Computed values

Formula; System; Theory; Remark; Bader partial charge on the reacting Cl atom in the transition-state structure [e]
clean W(110); "reaction WOCl4 → WOCl3* + Cl* at a full inhibitor layer of butanethiol (bound by BuSH → C4H9S* + ½ H2; 6.1 per nm²), less one molecule per cell,, 1.48 nm² cell"; r2SCAN+rVV10; "its electronic state is in doubt; the inhibitors move aside, over an unknown barrier; the reference layer relaxed to a lower form"; -0.62